DFT results

According to PBEsol+DMFT, ThCr2Si2-type Pd2BaAs2 (at 3 GPa) has a max. long-lived d moment (PM state) of 0.009 μ_B, a maximum instantaneous local moment of a d shell of 0.704 μ_B and a quasi-particle mass in units of the bare band mass of 1.021.